Calculated properties

[RPBE//r2SCAN+rVV10] fluorinated monoclinic HfO₂(-111) surface at a F coverage of 18.3 nm⁻², ligand transfer F* + HBr → Br* + HF, which hands Br to a top Hf atom (originally bonded to 5 F and 3 O), surface area of 1.31 nm² per cell (remark: r2SCAN+rVV10 missed its lab check on barriers; a higher saddle may lie on the way; a lower path may exist; a surface atom is also pulled from its site; other bonds change too; the saddle covers only part of the step; the starting site has a lower form; the surface is metastable, as it has a lower form): reverse barrier height referenced to the adsorbed products = 0.44 eV
[HSE06 on r2SCAN+rVV10 geometries] sphalerite-structure ZnS:Cd (4.17 at.% of cations), stress-free, Zn₄₆Cd₂S₄₈ SQS supercell, one configuration (remark: this method missed its lab check): calculated band-gap energy (counting any defect levels) = 3.4 eV
[CCSD(T) with measured sublimation enthalpies and rev-vdW-DF2's formation energy of the solid] reaction 2 NiCp2(g) + 3 [Al(CH3)2Cl]2(g) + 31/6 H2(g) → Ni2Al3(s) + 3 Al(CH3)Cl2(g) + 4 CpH(g) + 2/3 C2H4(g) + 23/3 CH4(g): ΔH_298K for the reaction = -2.75 eV
[PBEsol ΔSCF on r2SCAN+rVV10 geometries] hydroxylated w-ZnO(0001) with a bridging OH coverage of 5.6 nm⁻², Si atom (in C6H16NSi; bonded to 2 H and N, and to O of the surface) of reacted SiH3(NiPr2) (split into C6H16NSi (on O) and H (on Zn)), adsorbate coverage of 0.92 per nm² (remark: not checked against measurements; the slab has an unscreened polarization field; other products may be lower): Si 2p3/2 core-level shift with respect to gaseous SiH₃(NiPr₂) (its Si bound to 3 H and N) = -2.13 eV
[r²SCAN] amorphous In-Zn oxide (In:Zn = 5:1), In atom (bonded to 5 O; to 4 O without the defect; 3.81 Å from the defect) at an O vacancy (charge +2; the missing O was bonded to 4 In; nearest metals In at 1.8 Å, In at 2.4 Å, In at 2.9 Å, In at 3.0 Å and Zn at 3.2 Å) (remark: such values missed their lab check, which had only other elements; a learned potential made the glass): C_Q (e²qQ/h) of ¹¹⁵In = 237 MHz, quadrupolar asymmetry parameter ηQ = 0.73
[r2SCAN+rVV10] 4-atom Al cluster on the β-Si₃N₄(10-10) surface with NH₂ and NH groups at 4.5 and 4.5 per nm², respectively, most stable cluster geometry obtained, surface reaction not included (remark: this method missed its lab check; may include a change of the surface itself): energy gain per atom on clustering of isolated adatoms (positive if clustering is favorable) = 1.14 eV, energy per atom relative to the bulk metal = 1.31 eV, cohesive energy per atom of the adsorbed cluster, including its bonding to the surface, vs. free atoms (positive = bound) = 2.43 eV, dissociation energy into adsorbed 2-atom and 2-atom clusters = 2.40 eV
[r²SCAN] diamond (carbon), S–S defect pair (S_C–S_C), charge 0, C2h but nearly D3d symmetry, atom: one of the defect's two S, with 1 S and 3 C as neighbours: highest local vibrational mode (LVM) frequency with only this atom allowed to move = 1010 cm⁻¹, middle principal Einstein frequency of the atom with the rest of the lattice held fixed = 494 cm⁻¹, Einstein wavenumber along the softest principal axis (all other atoms fixed) = 473 cm⁻¹
[r2SCAN+rVV10] As₂Se₃ glass, reaction Se-Se + HF → Se-F + H-Se of one molecule with one Se-Se bond, one 2.33 Å bond taken as representative, with the attacked Se bonded to 1 Se and 1 As and the leaving Se bonded to 1 Se and 1 As at an angle of 103° to the bond (remark: a learned potential made the glass): ZPE(pre-reaction complex) − ZPE(free molecule) − ZPE(empty glass) = 0.04 eV, ZPE-corrected minus uncorrected reaction energy (both measured from the free gas and the empty glass) = -0.03 eV
[LAK on r2SCAN geometries] As-doped CdTe (F-43m, 4.5×10²⁰ cm⁻³, 3.12% of Te sites substituted), ordered neutral dopants, r2SCAN+rVV10 lattice parameters of the pristine host, spin-orbit coupling neglected (remark: not checked against measurements): Fermi level penetration into the valence band (rigid bands of the pure host, same hole density) = 0.126 eV, DOS at the Fermi level in the rigid-band approximation (undoped host, same hole density) = 5.5e+21 per eV per cm³
[ωB97M-V/SMD//B3LYP-D4] B-O bond-breaking step in the etching of borosilicate glass by aqueous F⁻ (cluster model B(OH)₂-OSi(OH)₃), 1 additional explicit water molecule(s), etchant 1 mol/L, associative pathway (remark: this method missed its lab check; with so few waters the barrier may be far off): Gibbs free energy of activation ΔG‡ at 25 °C for the greatest climb from the reactants or any previously reached minimum = 76.8 kJ/mol, log10 of the Eyring rate constant per bond (s⁻¹) at 25 °C and 1 M etchant = -0.7, log_10 of the second-order transition-state theory rate constant per bond in M⁻¹ s⁻¹ (25 °C, dilute limit) = 5.6
[ωB97M-V/SMD//B3LYP-D4] second saddle point on the aqueous ClO⁻ oxidation pathway of the Ge-Si bond of Ge(SiH₃)₃-SiH₃, a cluster model of SiGe, 3 further explicit waters, etchant at 1 mol/L, multistep oxidation; at this point: Ge-O forms, Ge-Si breaks and O-Cl breaks: Ge–Si(leaving group) Wiberg bond index = 0.76, intrinsic atomic orbital (IAO) charge on the Ge center = -0.31 e, IAO charge on the leaving Si = 0.65 e, WBI(Ge–O, forming) = 0.09
[RPBE//rev-vdW-DF2] the reaction TiCpCl2* → TiCl2* + (Cp)* on Si/Ti-terminated C54-TiSi2(131) (axes a < b < c) (remark: this method puts whole depositions too far uphill): ΔEr (each adsorbed species calculated separately) = -0.14 eV
[LAK on r2SCAN geometries] cubic diamond (Fd-3m) with 1.56% substitution of C by Al (dopant density 2.8×10²¹ cm⁻³), regularly spaced neutral dopants, constrained to the pristine r2SCAN cell, no SO coupling (remark: not checked against measurements; its carriers are neither clearly free nor bound; the valence band edge is ill-defined): calculated ⟨E⟩ − Ev of the majority-spin impurity band in the bandgap = 0.18 eV, calculated lower edge of the spin-up (majority) impurity band in the bandgap relative to EV = -0.08 eV, calculated top of the spin-up (majority) in-gap impurity band, referenced to the valence band top = 0.58 eV, degree of filling of the spin-majority impurity band in the forbidden gap = 83 %, percentage aluminum character of the dopant-induced in-gap band in the majority spin channel = 13 %, projection of the spin-up (majority) in-gap impurity band onto the atoms adjacent to Al = 33 %
[r²SCAN] BN (F-43m), interstitial Ga, in the lowest form on its migration path (remark: a rival form or path lies close; not checked against measurements): minimum principal component of the elastic dipole tensor, charge state +1, Fermi level at the valence band maximum (positive for expansion) = 39.3 eV, intermediate principal double-force moment of the defect (elastic dipole, positive = expansive), charge +1, Fermi level at the top of the valence band = 42.8 eV, P1 in the +1 charge state for EF = Ev (elastic dipole principal values ordered P1 ≥ P2 ≥ P3, positive for dilatation of the crystal) = 71.6 eV
[optB86b-vdW on r2SCAN geometries] cubic trimolybdenum silicide (Mo₃Si) (Pm-3n), vacancy-assisted Ni migration, on the Mo sublattice, in a pair with one Mo vacancy (remark: the same calculation in r2SCAN missed its lab check; an upper bound): activation energy of diffusion at a fixed vacancy concentration = 1.56 eV
[r2SCAN on r2SCAN+rVV10 geometries] a free-standing (001) film of 6 cation layers cut from polar orthorhombic (Pca21) ZrO2, polar axis c, 1×2 cell, with 2 × (OH⁻ added on the positive face and H⁺ added on the negative face), doped with 2 La for Zr and 1 O vacancy per 53 Å² cell, dopants in the outermost cation layer at the polarization's positive face (remark: not checked against measurements; sensitive to the arrangement of H): ΔE_vac(doped) − ΔE_vac(undoped) with ΔE_vac taken as positive minus negative polar face = -0.32 eV